Computed values

[GGA-PBEsol] TiTaPtAl5 (space group Pmm2): DOS near EF (about ±0.2 eV) = 0.496 states/eV per atom, Voigt–Reuss–Hill shear modulus = 85.71 GPa, aggregate Young's modulus Y (VRH) = 213.7 GPa, Hill-averaged Poisson ratio = 0.246, longitudinal wave velocity of the polycrystalline aggregate = 5.825 km s⁻¹, transverse elastic wave velocity in the polycrystal = 3.379 km s⁻¹
[AM05] TaO (space group P4/nmm): DOS near EF (about ±0.2 eV) = 0.582 states/eV per atom, average band velocity magnitude at EF = 4.426 10⁵ m/s
[r2SCAN+SOC] Mg2PdSi2 (space group P4/mbm): DOS near EF (about ±0.2 eV) = 0.295 states/eV per atom
[r²SCAN] MoSiB4 (space group P6/mmm), on the lattice of MoAlB4: DOS near EF (about ±0.2 eV) = 0.479 states/eV per atom, isotropically averaged Drude plasma energy = 6.616 eV, in-plane Drude plasma frequency = 6.918 eV, Drude plasma energy ħω_p along the c axis = 5.966 eV, orientation-averaged ρλ product = 6.701 10⁻¹⁶ Ω m², basal-plane ρλ = 6.211 10⁻¹⁶ Ω m²